Computed values

We ran r²SCAN on Sr on the Ba site (Sr_Ba) in hexagonal BaNi3 (P6_3/mmc) (1 in 8) and found that its a is 4.078 angstrom, its c-axis lattice parameter is 10.58 angstrom, its average nearest-neighbor distance at the 2-coordinate dopant site is 2.828 angstrom and its per-atom volume change ΔV/V0 is -0.799 %. When a neutral vacancy on the N sublattice (v_N) (next to 6 V) in trigonal Zr4V2C3N3 (P3m1) (36-atom cell) is calculated with GGA-PBEsol, the D(E) averaged from about 0.4 eV below to about 0.4 eV above EF is 0.471 states/eV per atom, the total spin moment per cell is 0.000 Bohr magnetons and the maximum atom-resolved spin moment is 0.000 Bohr magnetons.